[optB88-vdW] Ir7Al3 in C2/m, +1% biaxial strain in the (010) plane: density of states within about 0.2 eV of the Fermi level = 0.570 states/eV per atom
[r²SCAN] Cu4Ga in I4/m: density of states within about 0.2 eV of the Fermi level = 0.289 states/eV per atom